formula & space group & theory & result \\
\hline
Ti3Cd2O8 & C2/m & r2SCAN & mean net atomic charge of Cd from Bader analysis 1.40 e; mean net atomic charge of Ti from Bader analysis 2.32 e; mean net atomic charge of O from Bader analysis -1.22 e \\
Sc6MoBi2 & P-62m & r2SCAN & mean net atomic charge of Sc from Bader analysis 1.31 e; mean net atomic charge of Mo from Bader analysis -3.86 e; mean net atomic charge of Bi from Bader analysis -2.01 e \\
Al5GaTi4 & P4/m & r2SCAN & mean net atomic charge of Ti from Bader analysis 0.88 e; mean net atomic charge of Ga from Bader analysis -1.06 e; mean net atomic charge of Al from Bader analysis -0.49 e \\
Co2PdTe4 & Fd-3m & r2SCAN & mean net atomic charge of Co from Bader analysis 0.12 e; mean net atomic charge of Pd from Bader analysis -0.24 e; mean net atomic charge of Te from Bader analysis 0.00 e \\
Bi2GaRb2Cs & Ibam & r2SCAN+rVV10 & mean net atomic charge of Cs from Bader analysis 0.65 e; mean net atomic charge of Rb from Bader analysis 0.72 e; mean net atomic charge of Ga from Bader analysis 0.16 e; mean net atomic charge of Bi from Bader analysis -1.12 e \\
CrFe2Rh9 & P4/mmm & r2SCAN & mean net atomic charge of Cr from Bader analysis 1.04 e; mean net atomic charge of Fe from Bader analysis 0.78 e; mean net atomic charge of Rh from Bader analysis -0.29 e \\
Au2YLa2 & P4/mbm & r2SCAN & mean net atomic charge of La from Bader analysis 1.32 e; mean net atomic charge of Y from Bader analysis 0.93 e; mean net atomic charge of Au from Bader analysis -1.78 e \\
DyLiO2 & P21/c & r2SCAN & mean net atomic charge of Li from Bader analysis 0.89 e; mean net atomic charge of Dy from Bader analysis 2.14 e; mean net atomic charge of O from Bader analysis -1.51 e \\
Sr2Cu(BO3)2 & P21/c & r2SCAN & mean net atomic charge of Sr from Bader analysis 1.65 e; mean net atomic charge of Cu from Bader analysis 1.15 e; mean net atomic charge of B from Bader analysis 2.40 e; mean net atomic charge of O from Bader analysis -1.54 e \\
MnSnO4 & I41md & r2SCAN+U & mean net atomic charge of Mn from Bader analysis 2.06 e; mean net atomic charge of Sn from Bader analysis 2.63 e; mean net atomic charge of O from Bader analysis -1.17 e \\
Ag2FeSc8 & C2/m & r2SCAN & mean net atomic charge of Sc from Bader analysis 1.22 e; mean net atomic charge of Fe from Bader analysis -3.75 e; mean net atomic charge of Ag from Bader analysis -2.99 e \\
LBO (LiB3O5) & - & r2SCAN & mean net atomic charge of Li from Bader analysis 0.91 e; mean net atomic charge of B from Bader analysis 2.44 e; mean net atomic charge of O from Bader analysis -1.64 e \\
Bi & Pnma & r2SCAN+rVV10 & mean net atomic charge of Bi from Bader analysis 0.00 e \\
Co4CrZr & F-43m & r2SCAN & mean net atomic charge of Zr from Bader analysis 1.52 e; mean net atomic charge of Cr from Bader analysis 0.50 e; mean net atomic charge of Co from Bader analysis -0.50 e \\
PS2 & C2 & r2SCAN+rVV10 & mean net atomic charge of P from Bader analysis 0.86 e; mean net atomic charge of S from Bader analysis -0.43 e \\
MnLi3O4 & Pmn21 & r2SCAN+U & mean net atomic charge of Li from Bader analysis 0.90 e; mean net atomic charge of Mn from Bader analysis 1.99 e; mean net atomic charge of O from Bader analysis -1.17 e \\
OsNa2Rb2O6 & C2/m & r2SCAN & mean net atomic charge of Rb from Bader analysis 0.87 e; mean net atomic charge of Na from Bader analysis 0.88 e; mean net atomic charge of Os from Bader analysis 2.97 e; mean net atomic charge of O from Bader analysis -1.08 e \\
Co(C4H6N8)(N3)2 & P-1 & r2SCAN+rVV10 & mean net atomic charge of Co from Bader analysis 1.37 e; mean net atomic charge of C from Bader analysis 0.72 e; mean net atomic charge of N from Bader analysis -0.37 e; mean net atomic charge of H from Bader analysis 0.16 e \\
Rh4Ce4Si3 & C2/c & r2SCAN & mean net atomic charge of Ce from Bader analysis 1.37 e; mean net atomic charge of Rh from Bader analysis -1.16 e; mean net atomic charge of Si from Bader analysis -0.29 e \\
Y8PSe3S4 & R-3m & r2SCAN & mean net atomic charge of Y from Bader analysis 1.73 e; mean net atomic charge of P from Bader analysis -2.14 e; mean net atomic charge of Se from Bader analysis -1.56 e; mean net atomic charge of S from Bader analysis -1.75 e \\
RhMnScSi2 & I-4m2 & r2SCAN & mean net atomic charge of Sc from Bader analysis 1.62 e; mean net atomic charge of Mn from Bader analysis 0.50 e; mean net atomic charge of Rh from Bader analysis -1.22 e; mean net atomic charge of Si from Bader analysis -0.45 e \\
CrY2O6 & C2/c & r2SCAN & mean net atomic charge of Y from Bader analysis 2.26 e; mean net atomic charge of Cr from Bader analysis 2.18 e; mean net atomic charge of O from Bader analysis -1.12 e \\
Pd2Au2In3 & Cmmm & r2SCAN & mean net atomic charge of Pd from Bader analysis -0.58 e; mean net atomic charge of Au from Bader analysis -0.46 e; mean net atomic charge of In from Bader analysis 0.70 e \\
SnAlSe & R-3m & r2SCAN+rVV10 & mean net atomic charge of Al from Bader analysis 1.93 e; mean net atomic charge of Sn from Bader analysis -0.46 e; mean net atomic charge of Se from Bader analysis -1.46 e \\
GaRu2Sc8 & Imm2 & r2SCAN & mean net atomic charge of Sc from Bader analysis 1.27 e; mean net atomic charge of Ru from Bader analysis -3.74 e; mean net atomic charge of Ga from Bader analysis -2.65 e \\
Th2AsI2 & P-3m1 & r2SCAN+rVV10 & mean net atomic charge of Th from Bader analysis 1.70 e; mean net atomic charge of As from Bader analysis -2.02 e; mean net atomic charge of I from Bader analysis -0.69 e \\
W2Ti & Fmmm & r2SCAN & mean net atomic charge of Ti from Bader analysis 1.02 e; mean net atomic charge of W from Bader analysis -0.51 e \\
HgNa2Rb3F9 & P-3m1 & r2SCAN & mean net atomic charge of Rb from Bader analysis 0.91 e; mean net atomic charge of Na from Bader analysis 0.90 e; mean net atomic charge of Hg from Bader analysis 1.74 e; mean net atomic charge of F from Bader analysis -0.69 e \\
Si2H2S3 & P-421c & r2SCAN+rVV10 & mean net atomic charge of Si from Bader analysis 2.70 e; mean net atomic charge of H from Bader analysis -0.64 e; mean net atomic charge of S from Bader analysis -1.37 e \\
In2AgTi & P4/mmm & r2SCAN & mean net atomic charge of Ti from Bader analysis 0.85 e; mean net atomic charge of Ag from Bader analysis -0.26 e; mean net atomic charge of In from Bader analysis -0.29 e \\
Zr3C2 & R-3m & r2SCAN & mean net atomic charge of Zr from Bader analysis 1.43 e; mean net atomic charge of C from Bader analysis -2.15 e \\
NaBaUO4 & I4mm & r2SCAN+U & mean net atomic charge of Na from Bader analysis 0.90 e; mean net atomic charge of Ba from Bader analysis 1.57 e; mean net atomic charge of U from Bader analysis 2.77 e; mean net atomic charge of O from Bader analysis -1.31 e \\